Calculated properties

Within r2SCAN meta-GGA, a free-standing 0.8 nm diameter [110] nanowire of Pt2Si [I4/mmm] (18 atoms per repeat, as Pt12Si6) (remark: not checked against measurements) is found to have an excess energy with respect to bulk at 0 K of 0.869 eV per atom and an excess energy normalized by the nominal surface area at 0 K of 1.79 J m⁻².
Within PBEsol on rescaled r2SCAN geometries, an unsupported (110) film with a thickness of 1.19 nm, made of orthorhombic zirconium disilicide (ZrSi2) [#63] (20 atomic layers, both faces Si-terminated and cut 0.37 Å above the next Si layer) (remark: not checked against measurements) is found to have an energy per atom relative to the bulk crystal at 0 K (excess atoms referenced to diamond-structure Si) of 0.307 eV per atom and a surface energy per nominal area at 0 K (excess atoms referenced to diamond-cubic Si) of 1.78 J m⁻².
An unsupported (100) film with a thickness of 0.44 nm, made of cubic osmium monosilicide (OsSi) [#221] (3 atomic layers, both faces Si-terminated) was studied in PBEsol on rescaled r2SCAN geometries (remark: not checked against measurements), where its energy per atom relative to the bulk crystal at 0 K (excess atoms referenced to diamond-structure Si) equals 0.671 eV per atom and its surface energy per nominal area at 0 K (excess atoms referenced to diamond-cubic Si) equals 1.87 J m⁻².
An unsupported (110) film with a thickness of 2.97 nm, made of cubic OsAl [#221] (14 atomic layers) was studied in RPBE on rescaled r2SCAN geometries (remark: not checked against measurements), where its excess energy with respect to bulk at 0 K equals 0.130 eV per atom and its excess energy normalized by the nominal surface area at 0 K equals 2.24 J m⁻².
An unsupported nanowire of diameter 0.86 nm with its axis along [110], made of tetragonal titanium trialuminide (Al3Ti) [#139] (D022 structure, 20 atoms per repeat, as Al15Ti5) was studied in r2SCAN meta-GGA (remark: not checked against measurements; magnetic here, unlike the bulk, perhaps spuriously), where its excess energy with respect to bulk at 0 K equals 0.833 eV per atom and its excess energy normalized by the nominal surface area at 0 K equals 1.83 J m⁻².
An unsupported (110) film with a thickness of 1.49 nm, made of cubic gold dialuminide (AuAl2) [#225] (7 atomic layers) was studied in RPBE on rescaled r2SCAN geometries (remark: not checked against measurements), where its excess energy with respect to bulk at 0 K equals 0.160 eV per atom and its excess energy normalized by the nominal surface area at 0 K equals 1.02 J m⁻².
Within r2SCAN meta-GGA, an unsupported (0001) film with a thickness of 1.12 nm, made of hexagonal rhenium (Re) [#194] (5 atomic layers) (remark: not checked against measurements) is found to have an excess energy with respect to bulk at 0 K of 0.467 eV per atom and an excess energy normalized by the nominal surface area at 0 K of 2.84 J m⁻².
An unsupported (100) film with a thickness of 2.93 nm, made of orthorhombic titanium monosilicide (TiSi) [#62] (36 atomic layers, both faces Ti-terminated and cut 0.86 Å above the next Si layer) was studied in RPBE on rescaled r2SCAN geometries (remark: not checked against measurements), where its excess energy with respect to bulk at 0 K equals 0.137 eV per atom and its excess energy normalized by the nominal surface area at 0 K equals 2.14 J m⁻².
An unsupported (10-10) film with a thickness of 1.68 nm, made of hexagonal dipalladium silicide (Pd2Si) [#189] (21 atomic layers, both faces Pd-terminated and cut 0.34 Å above the next Si layer) was studied in RPBE on rescaled r2SCAN geometries (remark: not checked against measurements), where its excess energy with respect to bulk at 0 K equals 0.126 eV per atom and its excess energy normalized by the nominal surface area at 0 K equals 1.17 J m⁻².